Computed values

Calculations on Cu2ZnSiSe2Te2 (Fmm2) (+2% uniaxial strain along [001]) with LDA (remark: doubtful: differences from other cells or methods may come from unequal k-meshes, smearings or other settings) yield a lowest optical-branch frequency at the BZ center (negative for an imaginary mode) of 57.28 cm^-1.